DFT (PBE) run on BaSrTiZrO6 in F-43m, No. 216 finished: calculated band gap = 2.27 eV
r2SCAN meta-GGA run on GeTe, two-dimensional crystal, in-plane strain: +1%, biaxial finished: calculated band gap = 1.08 eV